First-principles data

| compound | case | functional | remark | QTAIM charge of the reacting Si atom at the transition state [e] | QTAIM charge of the reacting O atom at the transition state [e] | QTAIM charge of the reacting N atom at the transition state [e] | QTAIM charge of the reacting H atom at the transition state [e] |
|---|---|---|---|---|---|---|---|
| SiOCH model surface of methylated a-SiO<sub>2</sub> (2.8 Si-CH<sub>3</sub>/nm², 1.4 OH/nm²) | reaction OH* + BuNH2 → C4H10N* + H2O (BuNH2 = butylamine), 1.45 nm² cell | r2SCAN+rVV10 | one patch of a glass that a learned potential made; the slab may have a lower form | 3.32 | -1.29 | -1.45 | 0.57 |